First-principles data

Within r2SCAN molecular dynamics, one impact of a neutral 4 eV Xe atom on bare Pt(111) (incident at 45° from the normal, on a line that passes 0.89 Å from Pt at the top and 1.11 Å from Pt at the top, slab at 0 K, depths below the host's highest atom, negative above it) (remark: one trajectory, not a mean) is found to have a depth z of the projectile 1.3 fs into the simulation of -4.35 angstrom, a depth z of the projectile 27.2 fs into the simulation of -3.90 angstrom, a depth z of the projectile 53.6 fs into the simulation of -3.43 angstrom, a depth z of the projectile 80.1 fs into the simulation of -2.97 angstrom, a depth z of the projectile 107.2 fs into the simulation of -2.52 angstrom and a depth z of the projectile 136.4 fs into the simulation of -2.13 angstrom. B on Si's site next to Cl on C's site in 4H-SiC [P63mc] (4H polytype, charge +1, spin 1/2, on the hexagonal site of C and the quasi-cubic site of Si, about C1 symmetry, nucleus: Si with 3 C at 1.83 Å, 1 Cl at 2.48 Å and 3 Si at 2.64 Å, with the most spin) was studied in PBEsol on HSE06 geometries (remark: the isotropic part lacks core polarization), where its Si-29 contact hyperfine constant equals -73.8 MHz and its b(²⁹Si) (A∥ = a + 2b) equals -38.6 MHz. Interstitial sodium in cubic BAs [F$\bar{4}$3m] (defect charge of +1) was studied in r2SCAN + T-matrix (remark: not checked against measurements), where its lowest phonon scattering resonance frequency (sharp or broad) from phase-shift analysis equals 7.9 THz. Phosphorus interstitial migration in TiN [Fm$\bar{3}$m] (in its equilibrium configuration P kicks out a host N atom and occupies its site) was studied in r2SCAN + harmonic transition-state theory (remark: not checked against measurements; the small cell strains the interstitial, raising its energy; the small cell strains the saddle, raising its energy; a lower path may have been missed; most of the impurity would be trapped at vacancies, so a measured diffusivity would be lower), where its log10 of the diffusion coefficient in m²/s at 100 °C equals -31.3, its log10 of the diffusion coefficient in m²/s at 400 °C equals -20.3, its log10 of the diffusion coefficient in m²/s at 800 °C equals -15.3, its activation energy for diffusion from the Arrhenius slope at 400 °C equals 1.82 eV and its log₁₀[D₀/(m² s⁻¹)] at 400 °C equals -6.7. An ordered monolayer of the phosphonic acid C6H7O3P (R-PO(OH)2 → RPO3H* + H*, R = phenyl, H* on a surface anion) on clean rutile SnO$_2$(110) (grafting density 2.33 molecules/nm², 1 per simulation cell) was studied in optB88-vdW on rev-vdW-DF2 geometries (remark: not checked against measurements; sensitive to the slab's thickness; protons moved, so the layer isn't quite the equation's product), where its grafting energy per molecule from the vapour onto the ungrafted surface (favourable when negative) equals -4.10 eV. a short-circuited RuAl(110)/wurtzite AlN(0001)/RuAl(110) capacitor (8 cation planes thick, CsCl-type RuAl strained to fit the film, abrupt single-domain model, polarized from bottom to top, with one N moved from the film's outermost layer into the electrode at the bottom interface, one per 83 Å², neutral cell) was studied in spin-polarized r2SCAN+rVV10 on geometries relaxed without spin (remark: not checked against measurements; the electrode is strained by up to 6.2%), where its net energy of relocating that N atom into the electrode equals 2.36 eV. Within r2SCAN+rVV10, an S vacancy with added NH near the interface of amorphous Al$_2$O$_3$ on single-layer MoS$_2$ (1.5 Å from interface 1, on the MoS$_2$ monolayer side) (remark: one site in one model; the passivant doesn't stay bonded at the defect; not checked against measurements) is found to have a binding energy (positive if bound) relative to a free NH radical (Fermi level at the VBM of monolayer MoS2) of 6.45 eV. A tin–oxygen defect pair ($\mathrm{Sn_{Ga}}$–$\mathrm{O_{As}}$) in ZB GaAs (charge 0, atom: O with 3 Ga at 2.00 Å, part of the defect) was studied in HSE06 ΔSCF on r2SCAN geometries (remark: such values missed their lab check; one k-point can split like atoms by about 0.3 eV), where its O 1s XPS chemical shift vs. O on the As site (q = +1) equals -0.59 eV. the gas-phase oxygen transfer NbCp(CO)3 + N2O → NbOCp(CO)3 + N2 was studied in PW6B95-D3(BJ)//ωB97X-D3(BJ) (remark: the same calculation in ωB97M-V missed its lab check on activation energies; a far lower saddle may exist), where its singlet TS enthalpy relative to isolated reactants (T = 298 K) equals -16.5 kJ/mol. An O atom (bonded to 3 Ti at 2.20 to 2.27 Å and 2 Zr at 2.30 to 2.37 Å; 3.0 Å from the defect's centre; 1.4 Å outside the electrode's outer plane that the polarization points away from) at N on O's site (1.3 Å outside the electrode's outer plane that the polarization points away from) in a stack of orthorhombic Hf$_{0.5}$Zr$_{0.5}$O$_2$ slab between the (111) surfaces of two TiN electrodes, with a further 5.6 O atoms per square nanometre was studied in PBEsol ΔSCF on r2SCAN geometries (remark: atoms' shifts narrowly missed their lab check; one small model of the interface; the oxide has a head-to-head domain wall), where its O 1s BE shift vs. the same atom without the defect equals -0.09 eV, its O 1s chemical shift due to initial-state effects, relative to the same atom in the defect-free system equals -0.07 eV and its core-hole screening contribution to the O 1s shift with respect to the same atom in the absence of the defect equals -0.02 eV. Al on In's site with added H (charge +1; 1.0 Å into the amorphous HfO2 from the interface; nearest its centre are Al at 1.6 Å, H at 1.6 Å and O at 1.6 Å) in a stack of bilayer of a-HfO$_2$ on top of a-In$_2$O$_3$ was studied in PBEsol on HSE06 geometries (remark: atoms' shifts narrowly missed their lab check; one small model of the interface), where its initial-state contribution to the defect-induced Hf 4f binding-energy shift of an atom 3.9 Å from the defect's center equals 0.33 eV, its initial-state contribution to the defect-induced In 3d binding-energy shift of an atom 3.9 Å from the defect's center equals 0.18 eV, its initial-state contribution to the defect-induced O 1s binding-energy shift of an atom 4.0 Å from the defect's center equals 0.09 eV, its initial-state contribution to the defect-induced Hf 4f binding-energy shift of an atom 4.1 Å from the defect's center equals 0.10 eV and its initial-state contribution to the defect-induced In 3d binding-energy shift of an atom 4.1 Å from the defect's center equals 0.17 eV. Within optB88-vdW//rev-vdW-DF2, the reaction Rh(CH2CHCH2)(CO)2* + O* → Rh(CO)2* + CH2CH(CH2)O* on Rh(100) (remark: the same calculation in rev-vdW-DF2 missed its lab check; the saddle is only one stage's, and another may be higher; a much lower path may exist; DFT didn't follow the whole path) is found to have an activation energy relative to the separately adsorbed reactants of 1.20 eV. Lithium on a lattice site in C [Fd$\bar{3}$m] (spin state with total moment 2 μB for defect charge -1 and 1 μB for defect charge -2) was studied in HSE06, where its mass-weighted atomic displacement between the relaxed -1 and -2 charge states equals 0.54 amu^½ Å and its maximum ionic displacement between the -1 and -2 charge states equals 0.14 angstrom. The reaction O-H* + VCl4 → O-VCl3* + HCl (first ligand exchange) on α-cristobalite SiO$_2$(101) with single silanols (one OH per surface Si) at 4.9 per nm² (1.63 nm² slab cell) was studied in HSE06-D3(BJ)//r2SCAN+rVV10 with a ωB97M-V cluster correction (remark: r2SCAN+rVV10 missed its lab check on barriers), where its activation barrier relative to the adsorbed state equals 0.73 eV, its transition state energy with respect to the isolated reactants equals -0.02 eV, its E$_b$,rev referenced to the adsorbed products equals 0.46 eV and its max(E$_j$ − E$_i$) over all states i and later states j of the reaction path, including the desorbed state equals 0.73 eV. Li on Ti's site in Ti2AlC [P63/mmc] was studied in optB86b-vdW on r2SCAN geometries (remark: not checked against measurements; a structure wasn't relaxed in its final electronic state), where its Li impurity formation energy, referenced to bulk Li and bulk Ti equals 2.94 eV. a Ga dangling bond (backed by two As and one O) with Ge in place of the Ga near the interface of Al2O3 on cation-terminated In0.5Ga0.5As(001) (0.3 Å into the In0.5Ga0.5As from interface 2, the lower cation-terminated (001) face of In0.5Ga0.5As against Al2O3) was studied in r²SCAN (remark: one site in one model; not checked against measurements), where its passivation reaction energy (negative if exothermic) exchanging atoms with Ge and α-Ga (Fermi level at mid-gap of In0.5Ga0.5As) equals 0.91 eV. the dissociation of adsorbed AlH(CH$_3$)$_2$ into adsorbed Al(CH$_3$)$_2$ and H on CH$_3$-precovered Al/Ni-terminated NiAl(110) (7.5 CH$_3$/nm²) (simulation cell of 0.94 nm² in the surface plane) was studied in harmonic transition-state theory on RPBE//rev-vdW-DF2 (remark: the layer rearranges into a higher form than its reference, and a lower one may exist; an adsorbed state may be short-lived; the layer rearranges into a lower form than its reference; the layer has a lower arrangement that the search missed; counts from the reactant's rearranged layer; the top may be too high, as its layer is in a higher form than the reactant's), where its log10 of the backward rate constant in site⁻¹ s⁻¹ at 300 °C and unit coverages equals 7.2. SiH2CH3 adsorbed on Si-terminated IrSi(011) (axes b < a < c) precovered with 2.5 CH2CHCH2 per nm² (simulation cell of 1.57 nm² in the surface plane) was studied in RPBE//rev-vdW-DF2 (remark: the same calculation in rev-vdW-DF2 missed its lab check on clean surfaces), where its E$_f$ [CH$_4$(g)/SiH$_4$(g)/H$_2$(g) reference] equals -0.22 eV and its E$_{ads}$ − E$_{ads}$(clean surface), positive if weaker equals 0.35 eV. Pca2₁ Hf$_{0.5}$Zr$_{0.5}$O$_2$ with Ge on 6.25% and Ce on 6.25% of the cation sites (fully relaxed, single Hf$_{14}$Zr$_{14}$Ge$_2$Ce$_2$O$_{64}$ SQS) was studied in r²SCAN, where its mean static dielectric constant at fixed strain equals 27.1, its ε$_a$ at fixed strain (static, long axis) equals 21.2, its ε$_{22}$^S (static) equals 29.8 and its static dielectric constant along the polar c axis at fixed strain equals 30.3. Within ωB97M-V//ωB97X-D3(BJ), the gas-phase protolysis MoCl4 + CH3SH → Mo(CH3S)Cl3 + HCl is found to have a quantum tunnelling correction factor at 100 °C from the Eckart model for the highest transition state of 1.4, a quantum tunnelling correction factor at 200 °C from the Eckart model for the highest transition state of 1.3, a quantum tunnelling correction factor at 300 °C from the Eckart model for the highest transition state of 1.2 and a quantum tunnelling correction factor at 400 °C from the Eckart model for the highest transition state of 1.1. Within r2SCAN ΔSCF, an O atom (neighbours Zn at 1.88 Å (which has 4 O), Zn at 1.91 Å (4 O), Zn at 1.93 Å (4 O); 2.98 Å from the defect) at an O vacancy (charge 0; the missing O was bonded to 2 In, 1 Ga and 1 Zn; nearest metals In at 2.3 Å, In at 2.4 Å, Zn at 2.5 Å, Ga at 3.0 Å and Zn at 3.2 Å) in amorphous indium gallium zinc oxide with an atomic ratio of In:Ga:Zn = 2:1:3 (remark: not checked against measurements; a learned potential made the glass) is found to have an E$_B$(O 1s) − ⟨E$_B$(O 1s, defect-free film)⟩ of -0.67 eV. A silicon–scandium defect pair ($\mathrm{Si_{Hf}}$–$\mathrm{Sc_{Hf}}$) in ordered Hf$_{0.5}$Zr$_{0.5}$O$_2$ [Pc] (polar orthorhombic phase, Hf and Zr in alternate (001) planes, charge 0, spin 1/2, about C1 symmetry, nucleus: Zr with 7 O at 2.04 to 2.34 Å, 3.53 Å from the atom with the most spin) was studied in r2SCAN on HSE06 geometries (remark: a lower, rearranged state exists), where its ⁹¹Zr quadrupole coupling constant C$_Q$ equals -32.8 MHz and its local spin population from Voronoi analysis equals -0.002 electrons. Within RPBE on r2SCAN+rVV10 geometries, a shorted capacitor of wurtzite Ga0.67Sc0.33N (0001) between Ru-ended RuAl(001) electrodes (8 cation planes thick, ordered alloy with zigzag chains of the rarer cation, CsCl-type RuAl strained to fit the film, single domain) (remark: the same calculation in r2SCAN+rVV10 missed its lab check; an interface reacted; includes any change in the interface's bonding) is found to have a Φ$_n$(P away from electrode) − Φ$_n$(P toward electrode) of 0.53 eV. A Zn atom (bonded to 4 O; 3.70 Å from the defect) at interstitial H (charge -1; as H on metal; nearest metals Zn at 1.6 Å, Zn at 1.7 Å, In at 3.3 Å, Zn at 3.5 Å and In at 3.6 Å) in indium zinc oxide (amorphous, 1 In per 1 Zn) was studied in LAK on r2SCAN geometries (remark: such values missed their lab check; a learned potential made the glass; usually not the lowest form at this charge), where its ⁶⁷Zn C_Q equals -25.3 MHz.